1. cubic TaC (Fm-3m, No. 225), Ca solute, Δμi ≤ 0 and vacancy E_f ≥ 0 as the only bounds on the rich limits, no limits from other compounds: optB86b-vdW on r2SCAN geometries (remark: the same calculation in r2SCAN missed its lab check; this route is in doubt) equilibrium activation energy for diffusion by the Ta vacancy mechanism, relative to its most stable site (Ta-rich limit) 8.73 eV, equilibrium activation energy Q for diffusion via Ta vacancies in the C-rich limit, measured from its lowest-energy site 8.13 eV
2. TaN (P-6m2), dissolved Y, rich limits set by the pure elements or spontaneous vacancies, ignoring other compounds: PBEsol on r2SCAN geometries (remark: the same calculation in r2SCAN missed its lab check) equilibrium activation energy for diffusion by the Ta vacancy mechanism, relative to its most stable site (Ta-rich limit) 6.70 eV, equilibrium activation energy Q for diffusion via Ta vacancies in the N-rich limit, measured from its lowest-energy site 4.03 eV